When O9 Re1 W2 (Cmmm, no. 65) is calculated with PET-OMat-S (machine-learned potential), the bulk modulus is 172 GPa.